Computed values

Q: What does r²SCAN+rVV10 give for Bi$_{2}$KCs$_{2}$Cl$_{9}$ (space group No. 150)?
A: The K NQCC (absolute value) is 1.25 MHz, the frequency of the uppermost K NQR line is 0.626 MHz, the principal component of the electric field gradient at the bismuth site is -5.96 ×10²¹ V/m², the quadrupole asymmetry parameter for bismuth is 0.00, the Bi NQCC (absolute value) is 60.8 MHz and the frequency of the uppermost Bi NQR line is 10.1 MHz.

Task: estimate the r2SCAN meta-GGA result for Zn$_{3}$Ta$_{3}$N (space group No. 227).
Answer: N NQCC (absolute value) 0.068 MHz and frequency of the uppermost N NQR line 0.051 MHz

Task: estimate the r2SCAN meta-GGA result for BiIn$_{2}$Pt$_{9}$ (space group No. 123).
Answer: Bi NQCC (absolute value) 72.3 MHz and frequency of the uppermost Bi NQR line 12.0 MHz

Task: estimate the r²SCAN+rVV10 result for GaSrBaGeN (space group No. 11).
Answer: Sr NQCC (absolute value) 37.5 MHz, frequency of the uppermost Sr NQR line 6.13 MHz, principal component of the electric field gradient at the gallium site 16.0 ×10²¹ V/m², quadrupole asymmetry parameter for gallium 0.53, Ga NQCC (absolute value) 66.3 MHz and frequency of the uppermost Ga NQR line 34.7 MHz

Task: estimate the r2SCAN meta-GGA result for TaCaO$_{2}$N (space group No. 26).
Answer: N NQCC (absolute value) 1.41 MHz and frequency of the uppermost N NQR line 1.20 MHz

Q: What does r2SCAN meta-GGA give for CoTi$_{2}$Zr (space group No. 62)?
A: The Ti NQCC (absolute value) is 32.8 MHz, the frequency of the uppermost Ti NQR line is 6.74 MHz, the principal component of the electric field gradient at the cobalt site is -1.71 ×10²¹ V/m², the quadrupole asymmetry parameter for cobalt is 0.44, the Co NQCC (absolute value) is 17.4 MHz and the frequency of the uppermost Co NQR line is 3.66 MHz.

Task: estimate the r2SCAN meta-GGA result for Ti2TaAuC (space group P4/mmm).
Answer: Ta NQCC (absolute value) 4101 MHz, frequency of the uppermost Ta NQR line 879 MHz, principal component of the electric field gradient at the carbon site -0.32 ×10²¹ V/m² and quadrupole asymmetry parameter for carbon 0.00

Q: What does r2SCAN meta-GGA give for Ba2CaAmO6 (space group P21/c)?
A: The Ca NQCC (absolute value) is 0.722 MHz and the frequency of the uppermost Ca NQR line is 0.140 MHz.

Q: What does r2SCAN meta-GGA give for Mn$_{2}$ZrSi$_{2}$ (space group No. 139)?
A: The Mn NQCC (absolute value) is 24.0 MHz, the frequency of the uppermost Mn NQR line is 7.21 MHz, the principal component of the electric field gradient at the silicon site is 0.70 ×10²¹ V/m² and the quadrupole asymmetry parameter for silicon is 0.00.

Q: What does r2SCAN meta-GGA give for Bi$_{2}$YbO$_{4}$Br (space group No. 123)?
A: The O NQCC (absolute value) is 3.58 MHz, the frequency of the uppermost O NQR line is 0.966 MHz, the principal component of the electric field gradient at the bromine site is 5.07 ×10²¹ V/m², the quadrupole asymmetry parameter for bromine is 0.00, the Br NQCC (absolute value) is 37.8 MHz and the frequency of the uppermost Br NQR line is 18.9 MHz.

Q: What does r2SCAN meta-GGA give for Pt$_{3}$ScSr$_{2}$As$_{4}$ (space group No. 115)?
A: The Sc NQCC (absolute value) is 8.92 MHz and the frequency of the uppermost Sc NQR line is 1.91 MHz.

Task: estimate the r2SCAN meta-GGA result for VAg$_{2}$TlS$_{4}$ (space group No. 121).
Answer: V NQCC (absolute value) 0.476 MHz, frequency of the uppermost V NQR line 0.102 MHz, principal component of the electric field gradient at the sulfur site 3.55 ×10²¹ V/m², quadrupole asymmetry parameter for sulfur 0.41, S NQCC (absolute value) 5.96 MHz and frequency of the uppermost S NQR line 3.06 MHz

Q: What does r2SCAN meta-GGA give for Ti$_{3}$SiCN (space group No. 164)?
A: The N NQCC (absolute value) is 0.116 MHz and the frequency of the uppermost N NQR line is 0.087 MHz.

Q: What does r2SCAN meta-GGA give for CuPdScSi$_{2}$ (space group No. 119)?
A: The Pd NQCC (absolute value) is 15.2 MHz, the frequency of the uppermost Pd NQR line is 4.57 MHz, the principal component of the electric field gradient at the copper site is 0.82 ×10²¹ V/m², the quadrupole asymmetry parameter for copper is 0.00, the Cu NQCC (absolute value) is 4.36 MHz and the frequency of the uppermost Cu NQR line is 2.18 MHz.

Q: What does r2SCAN meta-GGA give for InPd$_{4}$Sr$_{2}$Ge$_{3}$ (space group No. 115)?
A: The In NQCC (absolute value) is 126 MHz and the frequency of the uppermost In NQR line is 21.0 MHz.

Task: estimate the r²SCAN+rVV10 result for InRb$_{3}$Sb$_{2}$ (space group No. 72).
Answer: Sb NQCC (absolute value) 336 MHz and frequency of the uppermost Sb NQR line 100 MHz

Q: What does r2SCAN meta-GGA give for Mg2CoRh5B2 (space group P4/mbm)?
A: The Co NQCC (absolute value) is 23.3 MHz, the frequency of the uppermost Co NQR line is 4.98 MHz, the principal component of the electric field gradient at the boron site is 0.37 ×10²¹ V/m², the quadrupole asymmetry parameter for boron is 0.37, the B NQCC (absolute value) is 0.365 MHz and the frequency of the uppermost B NQR line is 0.186 MHz.

Q: What does r2SCAN meta-GGA give for In$_{2}$CuZr (space group No. 123)?
A: The Cu NQCC (absolute value) is 12.8 MHz, the frequency of the uppermost Cu NQR line is 6.42 MHz, the principal component of the electric field gradient at the indium site is 15.0 ×10²¹ V/m², the quadrupole asymmetry parameter for indium is 0.31, the In NQCC (absolute value) is 280 MHz and the frequency of the uppermost In NQR line is 46.2 MHz.

Q: What does r²SCAN+U give for Cu$_{2}$CeNaF$_{8}$ (space group No. 97)?
A: The Cu NQCC (absolute value) is 69.9 MHz, the frequency of the uppermost Cu NQR line is 35.0 MHz, the principal component of the electric field gradient at the fluorine site is 8.24 ×10²¹ V/m² and the quadrupole asymmetry parameter for fluorine is 0.34.

Task: estimate the r2SCAN meta-GGA result for LuAlO3 (space group P63/mmc).
Answer: Al NQCC (absolute value) 13.8 MHz and frequency of the uppermost Al NQR line 4.15 MHz

Q: What does r2SCAN meta-GGA give for BiGaMg$_{6}$ (space group No. 38)?
A: The Bi NQCC (absolute value) is 149 MHz and the frequency of the uppermost Bi NQR line is 24.1 MHz.

Task: estimate the r2SCAN meta-GGA result for AlRh$_{2}$TiLa (space group No. 119).
Answer: Al NQCC (absolute value) 0.338 MHz and frequency of the uppermost Al NQR line 0.101 MHz

Q: What does r2SCAN meta-GGA give for Sc2ZrNiAu2Al3 (space group Amm2)?
A: The Zr NQCC (absolute value) is 10.5 MHz, the frequency of the uppermost Zr NQR line is 2.78 MHz, the principal component of the electric field gradient at the nickel site is -1.81 ×10²¹ V/m², the quadrupole asymmetry parameter for nickel is 0.48, the Ni NQCC (absolute value) is 7.07 MHz and the frequency of the uppermost Ni NQR line is 3.67 MHz.

Task: estimate the r2SCAN meta-GGA result for Ti2ZnC (space group P63/mmc).
Answer: Zn NQCC (absolute value) 31.9 MHz, frequency of the uppermost Zn NQR line 9.58 MHz, principal component of the electric field gradient at the carbon site 0.19 ×10²¹ V/m² and quadrupole asymmetry parameter for carbon 0.00

Task: estimate the r2SCAN meta-GGA result for MnPd8Ge2 (space group Cm).
Answer: Ge NQCC (absolute value) 15.6 MHz and frequency of the uppermost Ge NQR line 2.43 MHz

Task: estimate the r2SCAN meta-GGA result for Au8GaGe2 (space group P2/m).
Answer: Ge NQCC (absolute value) 13.1 MHz and frequency of the uppermost Ge NQR line 2.09 MHz

Q: What does r²SCAN+rVV10 give for MgIn2Se2S2 (space group R-3m)?
A: The S NQCC (absolute value) is 20.0 MHz and the frequency of the uppermost S NQR line is 10.0 MHz.

Q: What does r2SCAN meta-GGA give for Sc2Cu2Ag (space group P4/mbm)?
A: The Cu NQCC (absolute value) is 24.7 MHz, the frequency of the uppermost Cu NQR line is 12.5 MHz, the principal component of the electric field gradient at the silver site is 13.7 ×10²¹ V/m² and the quadrupole asymmetry parameter for silver is 0.00.

Q: What does r2SCAN meta-GGA give for In$_{2}$ZnCo$_{3}$ (space group No. 123)?
A: The In NQCC (absolute value) is 14.7 MHz and the frequency of the uppermost In NQR line is 2.43 MHz.

Q: What does r2SCAN meta-GGA give for Hf2ZrRh4Si4 (space group Immm)?
A: The Zr NQCC (absolute value) is 19.6 MHz, the frequency of the uppermost Zr NQR line is 5.52 MHz, the principal component of the electric field gradient at the rhodium site is -4.82 ×10²¹ V/m² and the quadrupole asymmetry parameter for rhodium is 0.65.

Q: What does r²SCAN+rVV10 give for CaTlAsI$_{6}$ (space group No. 149)?
A: The I NQCC (absolute value) is 769 MHz and the frequency of the uppermost I NQR line is 223 MHz.

Task: estimate the r²SCAN+rVV10 result for C$_{14}$H$_{18}$Cl$_{2}$N$_{2}$ (space group No. 5).
Answer: Cl NQCC (absolute value) 6.96 MHz and frequency of the uppermost Cl NQR line 3.49 MHz